CV2 [P-3m1], +3.6% shear strain between [0001] and [1-100] by DFT (PBEsol) => density of electronic states g(E) within roughly 0.2 eV on either side of the Fermi level 0.536 states/eV per atom, average Fermi velocity 2.451 10⁵ m/s, strain-induced change in total energy 0.784 meV per atom, shear stress σs 0.036 GPa
MgTi5 [P-6m2], at 10 GPa by HSE03 => density of electronic states g(E) within roughly 0.2 eV on either side of the Fermi level 0.580 states/eV per atom